{"formula": "Ti3HfCN3", "sg": "R3m", "case": "Mo_Ti defect (site 1 of 3), (0001)-oriented, in-plane biaxial strain of +4.5%, 1 of 12 sites doped", "xc": "MACE-MPA-0 (machine-learned potential)", "substitution energy [eV]": 2.8}
{"formula": "In2AlSb3", "sg": "I-4m2", "case": "Pb substituting for Al, 1 in 5", "xc": "DFT (PBE)", "remark": "doubtful: it includes the strain energy of another functional's geometry", "substitution energy [eV]": 0.8}
{"formula": "CoB", "sg": "Pnma", "case": "Fe_Co defect, 1-in-16 replacement", "xc": "DFT (PBEsol)", "substitution energy [eV]": 0.2}
{"formula": "CsCdBr3", "sg": "P63/mmc", "case": "Al substituting for Cd, 1 in 6", "xc": "PET-OMat-S (machine-learned potential)", "substitution energy [eV]": -0.1}
{"formula": "rutile-type IrO2", "case": "F_O defect, 1-in-16 replacement", "xc": "SevenNet-l3i5 (machine-learned potential)", "substitution energy [eV]": -0.3}
{"formula": "CoNi3Si8", "sg": "Cmmm", "case": "Ru_Ni defect (site 1 of 2), 1-in-6 replacement", "xc": "DFT (PBE)", "remark": "doubtful: it includes the strain energy of another functional's geometry", "substitution energy [eV]": 0.2}
{"formula": "NbWS2Se2", "sg": "P-6m2", "case": "Br_S defect, 1-in-8 replacement", "xc": "PET-OMat-S (machine-learned potential)", "remark": "doubtful: it includes the strain energy of another functional's geometry", "substitution energy [eV]": 1.2}
{"formula": "CdZn2S3", "sg": "P3m1", "case": "Sb_Cd defect, 1-in-4 replacement", "xc": "MACE-MPA-0 (machine-learned potential)", "substitution energy [eV]": 2.1}
{"formula": "TiSe2O6", "sg": "P21/c", "case": "Ta_Ti defect, 1-in-4 replacement", "xc": "DFT (PBEsol)", "remark": "doubtful: it includes the strain energy of another functional's geometry", "substitution energy [eV]": 1.0}
{"formula": "Ag3Li3Ga2", "sg": "P-6m2", "case": "In_Ag defect, 1-in-9 replacement", "xc": "DFT (PBE)", "remark": "doubtful: it includes the strain energy of another functional's geometry", "substitution energy [eV]": 0.0}
{"formula": "zinc-blende ZnS", "case": "P_S defect, 1-in-16 replacement", "xc": "PBE+D3(BJ)", "remark": "doubtful: it includes the strain energy of another functional's geometry", "substitution energy [eV]": 2.7}
{"formula": "Sr2Pd2In", "sg": "P-1", "case": "Sn_In defect, 1-in-6 replacement", "xc": "r2SCAN meta-GGA", "substitution energy [eV]": -0.3}